Relaxed structures from a DFT study of N at the coincidence interface of Ru(0001) with β-Si3N4(0001)

They can include metastable forms and reference structures, such as a clean host or a free molecule. Learned potentials proposed many of the starting structures, and made any amorphous part.

A slab (N96Ru150Si72), relaxed in r2SCAN with the first 67 atoms held:
318
Lattice="13.5215 0 0 -6.7608 11.71 0 0 0 35.77" pbc="T T F"
N 11.282 1.07 15.294
N 2.063 1.39 15.295
N 6.953 1.432 15.294
N 4.525 4.998 15.295
N 0.169 5.326 15.295
N 8.827 5.316 15.28
N -2.257 8.893 15.28
N 2.044 9.211 15.294
N 6.948 9.215 15.28
Si 5.221 1.648 15.429
Si -1.186 2.462 15.429
Si 9.543 3.704 15.356
Si -1.563 5.524 15.421
Si 5.563 6.399 15.421
Si 2.723 7.604 15.429
Si 5.194 9.401 15.356
Si -1.219 10.318 15.356
Si -4.003 11.5 15.421
N 4.496 0.027 15.486
N -2.228 3.9 15.486
N 4.488 7.787 15.486
N 9.013 0.001 16.692
Si 10.805 0.17 16.692
Si 7.971 1.469 16.692
N 8.974 2.833 16.679
N 2.252 3.904 16.69
Si 8.375 6.158 16.708
N -4.508 7.808 16.66
Si -2.761 8.08 16.708
Si 7.904 9.185 16.708
Si 1.502 10.075 16.692
N -0.181 10.261 16.679
N 4.724 10.329 16.679
Si 1.597 2.174 16.758
N -0.166 2.264 16.848
N 4.882 2.631 16.848
Si 4.079 4.202 16.758
Si 1.082 5.337 16.758
N 2.041 6.818 16.848
N -2.109 6.414 16.856
N 6.606 6.427 16.856
N -4.501 10.583 16.856
Ru -3.128 5.488 18.645
Ru 6.313 7.772 18.645
Ru -3.189 10.163 18.645
Ru 2.24 0.791 18.666
Ru -0.457 0.888 18.69
Ru 6.22 3.066 18.69
Ru 9.002 3.11 18.708
Ru 4.955 5.45 18.666
Ru 7.588 5.405 18.734
Ru -0.438 5.472 18.666
Ru -1.716 7.775 18.734
Ru 0.995 7.76 18.69
Ru -0.434 10.147 18.708
Ru -5.877 10.243 18.734
Ru 4.95 10.166 18.708
Ru 4.944 0.763 18.763
Ru 3.578 3.05 18.85
Ru -1.814 3.144 18.763
Ru 0.849 3.183 18.85
Ru 2.329 5.48 18.85
Ru -4.508 7.808 18.815
Ru 3.627 7.806 18.763
Ru 7.614 0.785 18.866
Ru 10.392 0.82 18.866
Ru 2.272 10.108 18.866
N 4.693 7.761 6.421
N 0.809 9.681 6.442
N -2.237 3.899 6.496
N -2.06 11.635 6.496
Si 5.913 6.268 6.589
N 11.279 1.061 6.678
N 7.046 1.574 6.677
N 0.201 5.246 6.711
N 8.887 5.359 6.718
N 7.038 9.23 6.703
N 2.211 1.355 6.756
N -2.001 8.846 6.771
Si -0.87 10.056 6.832
Si 5.468 1.401 6.911
Si 12.104 2.412 6.924
Si 9.598 3.94 6.937
N 4.406 5.285 6.902
Si -1.38 5.366 6.943
Si 5.448 9.221 6.905
Si -3.722 11.69 6.968
Si 3.56 6.731 7.107
N 9.029 0.024 8.043
Si 10.774 0.174 8.014
Si 8.002 1.474 8.037
Si 1.582 2.236 8.034
Si 8.049 9.24 8.044
Si 1.336 10.241 8.005
N -0.202 2.487 8.129
N 4.76 2.477 8.112
N 2.266 3.877 8.065
Si 3.996 4.067 8.122
Si 1.17 5.261 8.07
Si 8.414 6.22 8.091
N 2.257 6.712 8.139
N -4.422 7.833 8.074
Si -2.666 8.049 8.06
N 4.682 10.21 8.081
N 9.108 2.865 8.165
N -2.043 6.343 8.178
N 6.647 6.345 8.176
N -4.38 10.638 8.174
N -0.304 10.57 8.409
N 4.501 7.768 9.448
N 11.319 0.98 9.547
N 1.943 9.25 9.466
N 7.018 9.278 9.549
N 4.449 0.083 9.649
N 1.959 1.436 9.587
N 7.017 1.53 9.568
Si 5.258 1.661 9.617
Si -1.189 2.427 9.602
Si 9.539 3.733 9.624
N -2.215 3.886 9.563
N 4.549 4.891 9.589
N 8.826 5.339 9.602
N 0.247 5.359 9.588
Si -1.51 5.518 9.63
Si 5.583 6.327 9.564
Si 2.694 7.681 9.554
N -2.225 8.839 9.618
Si 5.254 9.411 9.555
Si -4.048 11.563 9.633
Si -1.307 10.336 9.704
Si 10.768 0.169 10.976
Si 7.981 1.437 10.996
Si 1.534 2.303 11.014
N 9.037 2.862 11.04
N 2.261 3.918 11.03
Si 4.016 4.093 11.032
Si 1.228 5.349 11.01
Si 8.306 6.197 11.008
N 6.535 6.363 11.033
N 2.242 6.804 11.011
N 9.011 7.809 11.026
Si -2.753 7.992 11.014
Si 7.977 9.237 10.995
Si 1.5 10.1 10.954
N 4.729 10.251 10.992
N 2.248 11.707 10.992
N -0.223 2.464 11.05
N 4.75 2.497 11.062
N -2.015 6.376 11.059
N -0.25 10.297 11.094
N -4.529 10.683 11.061
N 11.293 1.016 12.434
N 2.003 9.233 12.419
N 6.981 9.255 12.44
Si 5.222 9.416 12.447
N 4.499 0.004 12.536
N 2.016 1.433 12.462
N 6.988 1.463 12.451
Si 5.225 1.619 12.5
Si -1.212 2.468 12.491
Si 9.519 3.72 12.473
N -2.245 3.905 12.51
N 4.52 4.947 12.469
N 8.77 5.324 12.455
N 0.233 5.365 12.459
Si -1.529 5.52 12.499
Si 5.549 6.381 12.481
Si 2.744 7.63 12.472
N 4.506 7.804 12.473
N -2.246 8.838 12.466
Si -1.221 10.282 12.506
Si -4.017 11.53 12.5
N 9.016 0 13.915
Si 10.779 0.178 13.87
Si 7.977 1.437 13.876
Si 1.536 2.29 13.892
N -0.221 2.46 13.944
N 4.739 2.489 13.949
N 9.024 2.864 13.902
N 2.253 3.909 13.934
Si 4.012 4.095 13.894
Si 1.214 5.341 13.89
Si 8.29 6.197 13.873
N -2.031 6.378 13.948
N 6.534 6.379 13.94
N 2.244 6.775 13.933
N 9.008 7.807 13.91
Si -2.76 7.987 13.877
Si 7.973 9.236 13.867
Si 1.531 10.091 13.864
N -0.226 10.28 13.92
N 4.731 10.267 13.887
N -4.519 10.669 13.947
Ru 0.914 1.538 20.807
Ru 3.59 1.502 20.829
Ru 6.285 1.565 20.815
Ru 11.734 1.576 20.816
Ru -0.495 3.942 20.829
Ru 4.967 3.925 20.807
Ru 7.649 3.887 20.796
Ru 10.339 3.919 20.769
Ru 0.873 6.242 20.806
Ru 9.008 6.202 20.791
Ru 3.66 6.26 20.828
Ru -3.118 8.603 20.791
Ru -0.434 8.584 20.796
Ru 2.259 8.562 20.817
Ru 4.985 8.6 20.77
Ru 7.626 8.609 20.791
Ru -1.807 10.896 20.768
Ru 6.303 10.945 20.794
Ru 8.99 1.58 20.888
Ru 2.252 3.902 20.855
Ru -1.829 6.234 20.871
Ru 6.312 6.271 20.871
Ru -4.489 10.912 20.87
Ru 0.893 10.897 20.888
Ru 3.634 10.937 20.889
Ru 2.248 0.773 22.944
Ru 0.882 3.117 22.949
Ru 3.617 3.11 22.948
Ru -0.457 5.471 22.944
Ru 2.255 5.482 22.948
Ru 4.963 5.465 22.944
Ru 7.664 5.461 22.939
Ru 10.348 5.46 22.947
Ru -1.803 7.811 22.94
Ru 6.311 7.824 22.947
Ru -3.145 10.14 22.947
Ru 7.656 10.149 22.94
Ru 4.961 0.764 22.965
Ru 7.644 0.776 22.958
Ru 10.368 0.796 22.958
Ru 13.065 0.784 22.955
Ru 6.306 3.117 22.954
Ru 9.011 3.144 22.954
Ru 11.701 3.128 22.965
Ru 0.906 7.808 22.954
Ru 3.615 7.818 22.965
Ru 9.012 7.807 22.959
Ru -0.472 10.137 22.954
Ru 2.264 10.14 22.957
Ru 4.976 10.14 22.954
Ru 0.902 1.561 25.111
Ru 3.6 1.559 25.109
Ru 6.305 1.562 25.115
Ru 9.011 1.56 25.114
Ru 11.721 1.56 25.116
Ru -0.451 3.903 25.109
Ru 2.252 3.901 25.088
Ru 4.953 3.903 25.111
Ru 7.658 3.903 25.107
Ru 10.361 3.905 25.112
Ru -1.808 6.243 25.116
Ru 0.898 6.239 25.112
Ru 3.605 6.24 25.11
Ru 6.309 6.246 25.115
Ru 9.01 6.242 25.103
Ru -3.155 8.584 25.102
Ru -0.454 8.582 25.107
Ru 2.25 8.579 25.114
Ru 4.96 8.587 25.113
Ru 7.66 8.587 25.103
Ru -4.508 10.923 25.117
Ru -1.807 10.922 25.113
Ru 0.9 10.925 25.115
Ru 3.604 10.927 25.116
Ru 6.311 10.927 25.109
Ru 2.252 0.777 27.237
Ru 4.954 0.775 27.25
Ru 7.66 0.777 27.24
Ru 10.364 0.777 27.241
Ru 13.071 0.777 27.248
Ru 0.899 3.119 27.241
Ru 3.603 3.118 27.241
Ru 6.306 3.12 27.248
Ru 9.01 3.12 27.241
Ru -0.453 5.46 27.237
Ru 2.252 5.461 27.24
Ru 4.955 5.461 27.236
Ru 7.661 5.462 27.24
Ru 10.361 5.463 27.242
Ru -1.807 7.803 27.24
Ru 0.897 7.8 27.249
Ru 6.31 7.804 27.242
Ru -3.158 10.141 27.242
Ru -0.453 10.142 27.241
Ru 2.251 10.144 27.242
Ru 4.957 10.146 27.241
Ru 7.66 10.142 27.24
Ru 11.716 3.12 27.251
Ru 3.605 7.802 27.251
Ru 9.012 7.802 27.253
Ru 0.898 1.561 29.289
Ru 3.603 1.556 29.288
Ru 6.308 1.559 29.288
Ru 9.011 1.557 29.288
Ru 11.717 1.556 29.288
Ru -0.454 3.898 29.288
Ru 2.252 3.899 29.281
Ru 4.952 3.897 29.288
Ru 7.661 3.899 29.287
Ru 10.362 3.901 29.288
Ru -1.805 6.241 29.294
Ru 0.902 6.24 29.288
Ru 3.603 6.241 29.288
Ru 6.306 6.24 29.293
Ru 9.011 6.241 29.29
Ru -3.157 8.583 29.29
Ru -0.455 8.583 29.288
Ru 2.249 8.58 29.288
Ru 4.958 8.584 29.289
Ru 7.659 8.582 29.29
Ru -4.51 10.927 29.294
Ru -1.807 10.922 29.288
Ru 0.9 10.925 29.288
Ru 3.602 10.926 29.289
Ru 6.309 10.923 29.287

A slab (N97Ru150Si72, net moment 0.9 μB), relaxed in r2SCAN with the first 67 atoms held:
319
Lattice="13.5215 0 0 -6.7608 11.71 0 0 0 35.77" pbc="T T F"
N 11.282 1.07 15.294
N 2.063 1.39 15.295
N 6.953 1.432 15.294
N 4.525 4.998 15.295
N 0.169 5.326 15.295
N 8.827 5.316 15.28
N -2.257 8.893 15.28
N 2.044 9.211 15.294
N 6.948 9.215 15.28
Si 5.221 1.648 15.429
Si -1.186 2.462 15.429
Si 9.543 3.704 15.356
Si -1.563 5.524 15.421
Si 5.563 6.399 15.421
Si 2.723 7.604 15.429
Si 5.194 9.401 15.356
Si -1.219 10.318 15.356
Si -4.003 11.5 15.421
N 4.496 0.027 15.486
N -2.228 3.9 15.486
N 4.488 7.787 15.486
N 9.013 0.001 16.692
Si 10.805 0.17 16.692
Si 7.971 1.469 16.692
N 8.974 2.833 16.679
N 2.252 3.904 16.69
Si 8.375 6.158 16.708
N -4.508 7.808 16.66
Si -2.761 8.08 16.708
Si 7.904 9.185 16.708
Si 1.502 10.075 16.692
N -0.181 10.261 16.679
N 4.724 10.329 16.679
Si 1.597 2.174 16.758
N -0.166 2.264 16.848
N 4.882 2.631 16.848
Si 4.079 4.202 16.758
Si 1.082 5.337 16.758
N 2.041 6.818 16.848
N -2.109 6.414 16.856
N 6.606 6.427 16.856
N -4.501 10.583 16.856
Ru -3.128 5.488 18.645
Ru 6.313 7.772 18.645
Ru -3.189 10.163 18.645
Ru 2.24 0.791 18.666
Ru -0.457 0.888 18.69
Ru 6.22 3.066 18.69
Ru 9.002 3.11 18.708
Ru 4.955 5.45 18.666
Ru 7.588 5.405 18.734
Ru -0.438 5.472 18.666
Ru -1.716 7.775 18.734
Ru 0.995 7.76 18.69
Ru -0.434 10.147 18.708
Ru -5.877 10.243 18.734
Ru 4.95 10.166 18.708
Ru 4.944 0.763 18.763
Ru 3.578 3.05 18.85
Ru -1.814 3.144 18.763
Ru 0.849 3.183 18.85
Ru 2.329 5.48 18.85
Ru -4.508 7.808 18.815
Ru 3.627 7.806 18.763
Ru 7.614 0.785 18.866
Ru 10.392 0.82 18.866
Ru 2.272 10.108 18.866
N 0.393 9.862 5.771
N 1.392 9.66 6.362
N 11.269 3.892 6.495
N 4.641 7.728 6.472
N -2.186 11.685 6.494
N 11.258 1.058 6.69
N 2.126 1.405 6.727
N 6.988 1.444 6.692
N 0.183 5.26 6.726
N 8.876 5.364 6.716
Si 5.76 6.3 6.669
Si 3.263 6.648 6.673
N -2.168 8.862 6.731
N 6.981 9.257 6.719
N 4.358 5.251 6.841
Si -1.234 10.181 6.804
Si 5.398 1.441 6.93
Si 12.086 2.41 6.935
Si 9.584 3.949 6.933
Si 5.39 9.173 6.932
Si 2.891 0.01 6.957
Si -1.398 5.356 6.953
Si 10.796 0.169 8.037
Si 7.975 1.477 8.046
Si 1.551 2.27 8.049
Si 7.991 9.238 8.049
N 9.021 0.032 8.063
N -0.228 2.49 8.142
N 4.732 2.502 8.118
N 9.067 2.865 8.15
N 2.234 3.893 8.079
Si 3.963 4.124 8.103
Si 1.166 5.304 8.088
Si 8.364 6.211 8.084
N 2.279 6.702 8.126
N -4.48 7.827 8.085
Si -2.736 8.03 8.053
N 4.641 10.201 8.107
N 6.608 6.335 8.184
N -2.066 6.35 8.172
Si 1.434 10.247 8.206
N -0.273 10.389 8.249
N -4.432 10.651 8.168
Si 2.753 7.615 9.527
N 4.522 7.79 9.521
N 1.984 9.232 9.516
N 4.487 0.051 9.575
N 11.307 0.983 9.559
N 1.974 1.437 9.582
N 7.007 1.5 9.564
Si 5.246 1.659 9.613
Si -1.207 2.438 9.614
Si 9.513 3.737 9.62
N -2.24 3.89 9.553
N 4.529 4.908 9.587
N 8.8 5.336 9.594
N 0.226 5.369 9.597
Si -1.527 5.525 9.63
Si 5.564 6.343 9.578
N -2.237 8.828 9.591
N 7.002 9.291 9.563
Si 5.239 9.411 9.585
Si -1.272 10.29 9.64
Si -4.038 11.555 9.626
Si 10.771 0.172 10.996
Si 7.976 1.433 11.003
Si 1.534 2.302 11.015
N -0.228 2.463 11.049
N 9.022 2.86 11.033
N 2.252 3.916 11.027
Si 4.006 4.099 11.025
Si 1.221 5.352 11.013
Si 8.295 6.197 11.008
N 6.532 6.36 11.039
N 2.25 6.795 11.009
N 9.006 7.811 11.018
Si -2.762 7.993 11.008
Si 7.973 9.24 10.997
Si 1.521 10.089 11.006
N -0.238 10.281 11.045
N 4.724 10.264 11.014
N 2.246 11.701 10.996
N 4.741 2.49 11.052
N -2.029 6.378 11.057
N -4.515 10.681 11.052
N 11.287 1.025 12.442
N 6.984 1.458 12.448
N 2.006 9.223 12.439
N 6.982 9.262 12.442
N 4.502 0.004 12.505
N 2.013 1.429 12.46
Si 5.221 1.621 12.498
Si -1.213 2.472 12.496
Si 9.515 3.721 12.472
N -2.249 3.906 12.5
N 4.52 4.943 12.465
N 8.77 5.324 12.451
N 0.228 5.367 12.46
Si -1.533 5.523 12.499
Si 5.55 6.379 12.486
Si 2.751 7.616 12.474
N 4.508 7.803 12.489
N -2.242 8.839 12.452
Si 5.221 9.416 12.459
Si -1.22 10.282 12.481
Si -4.016 11.53 12.498
N 9.013 -0.001 13.91
Si 10.777 0.179 13.878
Si 7.976 1.437 13.88
Si 1.537 2.289 13.895
N -0.221 2.462 13.942
N 4.737 2.486 13.944
N 9.021 2.865 13.897
N 2.252 3.907 13.928
Si 4.01 4.096 13.896
Si 1.212 5.339 13.894
Si 8.292 6.196 13.874
N -2.032 6.38 13.944
N 6.536 6.377 13.939
N 2.244 6.77 13.933
N 9.01 7.808 13.902
Si -2.757 7.991 13.876
Si 7.974 9.236 13.87
Si 1.529 10.092 13.878
N -0.23 10.281 13.901
N 4.729 10.27 13.891
N -4.513 10.669 13.942
Ru 0.914 1.538 20.807
Ru 3.59 1.502 20.829
Ru 6.286 1.565 20.815
Ru 11.734 1.576 20.816
Ru -0.495 3.942 20.829
Ru 4.968 3.925 20.808
Ru 7.649 3.887 20.795
Ru 10.34 3.919 20.769
Ru 0.873 6.242 20.806
Ru 9.008 6.202 20.791
Ru 3.66 6.261 20.828
Ru -3.118 8.603 20.791
Ru -0.434 8.584 20.795
Ru 2.259 8.562 20.817
Ru 4.985 8.6 20.769
Ru 7.627 8.61 20.791
Ru -1.807 10.896 20.768
Ru 6.304 10.945 20.794
Ru 8.99 1.58 20.888
Ru 2.252 3.902 20.854
Ru -1.829 6.235 20.871
Ru 6.312 6.271 20.871
Ru -4.489 10.912 20.87
Ru 0.894 10.898 20.888
Ru 3.634 10.936 20.889
Ru 2.248 0.773 22.945
Ru 0.883 3.118 22.949
Ru 3.618 3.111 22.948
Ru -0.456 5.471 22.944
Ru 2.256 5.482 22.948
Ru 4.964 5.465 22.944
Ru 7.664 5.461 22.939
Ru 10.348 5.46 22.947
Ru -1.802 7.811 22.94
Ru 6.311 7.824 22.947
Ru -3.144 10.14 22.947
Ru 7.656 10.149 22.94
Ru 4.962 0.764 22.965
Ru 7.645 0.776 22.958
Ru 10.369 0.796 22.958
Ru 13.065 0.784 22.954
Ru 6.306 3.118 22.953
Ru 9.012 3.144 22.954
Ru 11.701 3.128 22.964
Ru 0.906 7.809 22.953
Ru 3.616 7.819 22.965
Ru 9.013 7.807 22.959
Ru -0.471 10.138 22.954
Ru 2.265 10.14 22.957
Ru 4.976 10.14 22.955
Ru 0.903 1.561 25.111
Ru 3.601 1.559 25.109
Ru 6.306 1.562 25.115
Ru 9.011 1.56 25.114
Ru 11.722 1.56 25.116
Ru -0.451 3.903 25.109
Ru 2.252 3.901 25.088
Ru 4.954 3.903 25.111
Ru 7.659 3.904 25.107
Ru 10.361 3.905 25.112
Ru -1.807 6.243 25.115
Ru 0.899 6.24 25.111
Ru 3.606 6.24 25.11
Ru 6.31 6.246 25.115
Ru 9.01 6.242 25.103
Ru -3.155 8.584 25.102
Ru -0.453 8.583 25.107
Ru 2.251 8.579 25.114
Ru 4.961 8.587 25.113
Ru 7.661 8.587 25.102
Ru -4.507 10.924 25.116
Ru -1.806 10.922 25.113
Ru 0.901 10.925 25.115
Ru 3.605 10.928 25.116
Ru 6.312 10.928 25.109
Ru -0.449 0.777 27.248
Ru 2.252 0.778 27.237
Ru 4.955 0.776 27.25
Ru 7.661 0.777 27.24
Ru 10.365 0.777 27.241
Ru 0.9 3.12 27.241
Ru 3.604 3.118 27.241
Ru 6.307 3.121 27.248
Ru 9.011 3.121 27.241
Ru -0.453 5.46 27.237
Ru 2.253 5.461 27.24
Ru 4.956 5.461 27.236
Ru 7.662 5.463 27.239
Ru 10.362 5.463 27.242
Ru -1.807 7.804 27.24
Ru 0.898 7.801 27.249
Ru 6.311 7.804 27.242
Ru -3.157 10.142 27.242
Ru -0.452 10.143 27.241
Ru 2.252 10.144 27.242
Ru 4.958 10.146 27.241
Ru 7.661 10.142 27.24
Ru 11.717 3.121 27.251
Ru 3.606 7.802 27.251
Ru 9.013 7.803 27.253
Ru 0.899 1.561 29.289
Ru 3.605 1.556 29.288
Ru 6.309 1.559 29.288
Ru 9.012 1.557 29.288
Ru 11.718 1.556 29.288
Ru -0.453 3.899 29.288
Ru 2.253 3.899 29.281
Ru 4.953 3.897 29.288
Ru 7.662 3.9 29.287
Ru 10.363 3.901 29.288
Ru -1.804 6.241 29.293
Ru 0.903 6.24 29.288
Ru 3.604 6.242 29.288
Ru 6.307 6.241 29.293
Ru 9.012 6.241 29.29
Ru -3.156 8.583 29.29
Ru -0.454 8.584 29.288
Ru 2.25 8.581 29.288
Ru 4.96 8.584 29.288
Ru 7.66 8.583 29.29
Ru -4.509 10.927 29.294
Ru -1.806 10.923 29.288
Ru 0.901 10.926 29.288
Ru 3.603 10.926 29.289
Ru 6.31 10.923 29.287
